{"formula": "Ge2ZrTiO6", "sg": "Pmm2, orthorhombic", "case": "under an applied pressure of 3 GPa", "xc": "DFT (PBEsol)", "calculated bandgap energy [eV]": 1.44}
{"formula": "Y2InGaO6", "sg": "P-6m2, hexagonal", "case": "+1% uniaxial deformation along [11-20]", "xc": "r2SCAN meta-GGA", "hole conductivity effective mass (directional harmonic mean) [m_e]": 1.213, "strain-induced change in total energy [meV/atom]": 0.637, "applied uniaxial stress (σ > 0 for tension) [GPa]": 1.542}
{"formula": "TiIrO4", "sg": "Cmmm, orthorhombic", "case": "-2% uniaxial deformation along [001]", "xc": "DFT (PBEsol)", "DOS near E_F (about ±0.2 eV) [states/eV per atom]": 0.367, "strain-induced change in total energy [meV/atom]": 5.209, "applied uniaxial stress (σ > 0 for tension) [GPa]": -7.840}
{"formula": "TlI", "sg": "F-43m, cubic", "xc": "revPBE", "hole conductivity effective mass (directional harmonic mean) [m_e]": 1.287}
{"formula": "Cu2MnPbS4", "sg": "I-42m, tetragonal", "xc": "MS2", "V/N [Å3/atom]": 21.1}
{"formula": "AlGaN2", "sg": "P3m1, trigonal", "xc": "r2SCAN meta-GGA", "V/N [Å3/atom]": 10.9}
{"formula": "AlBN2", "sg": "P3m1", "case": "-3.6% biaxial strain in the (0001) plane, other dimensions held", "xc": "DFT-LDA", "calculated bandgap energy [eV]": 3.55}
{"formula": "SrPbSn2O6", "sg": "Amm2, orthorhombic", "xc": "DFT (PBE)", "ΔH_f [eV atom⁻¹]": -1.76}
{"formula": "Ba2ZrSnO6", "sg": "P4/mmm", "xc": "DFT-LDA", "unit-cell edge length a [Å]": 5.825, "cell length c [Å]": 4.149, "ρ_calc [g/cm^3]": 6.849, "mean distance to the closest neighbouring atom [Å]": 2.229}
{"formula": "B-Nb2O5", "sg": "C2/c", "case": "-1.6% uniaxial strain along [010]", "xc": "HSE06+D3(BJ)", "calculated bandgap energy [eV]": 4.01, "experiment": "unstrained Nb2O5 (amorphous): band gap 3.4 eV"}
{"formula": "Cd3ZnSeTe3", "sg": "R3m, rhombohedral", "case": "under an applied pressure of 1.5 GPa", "xc": "r2SCAN meta-GGA", "unit-cell edge length a [Å]": 4.432, "cell length c [Å]": 43.66, "ρ_calc [g/cm^3]": 5.797, "mean distance to the closest neighbouring atom [Å]": 2.674, "distance from tellurium to the closest atom in its first coordination shell [Å]": 2.622, "maximum first-shell Te–neighbour separation r_max [Å]": 2.814}
{"formula": "InB5N6", "sg": "Cm, monoclinic", "xc": "rev-vdW-DF2", "average distance from the In site to its 3 nearest neighbors [Å]": 2.118}
{"formula": "rock-salt SrSe", "sg": "Fm-3m", "case": "at 2 GPa", "xc": "SCAN", "calculated minimum direct band gap [eV]": 3.154, "experiment": "SrSe (NaCl type, Fm-3m) at ambient pressure: smallest direct gap 4.47 eV (single crystal, 2 K, direct gap at X point)"}
{"formula": "CuGaW2O8", "sg": "P2, monoclinic", "case": "-3% uniaxial deformation along [100]", "xc": "PET-OMat-S (machine-learned potential)", "V/N [Å3/atom]": 11.1}
{"formula": "MoS2", "case": "sheet, +3% uniaxial strain along a shortest lattice vector", "xc": "DFT (PBEsol)", "lowest optical-branch frequency at the BZ center (negative for an imaginary mode) [cm⁻¹]": 279.6}
{"formula": "MgZnSe2", "sg": "P3m1, trigonal", "xc": "PBE+D3(BJ)", "average electron effective mass [m_e]": 0.13}